Simulation summary

- gas-phase reaction CH3NHCN → CH3 + NHCN: optB88-vdW//PBE0-D3(BJ) reaction enthalpy ΔrH at T = 298 K 295.0 kJ mol⁻¹